Simulation summary

formula, functional, remark, energy of dissociation at 0 K [eV]
the gas-phase dissociation WOI2⁻ → WI2⁻ + O, ωB97M-V//ωB97X-D3(BJ), not checked against measurements, 7.37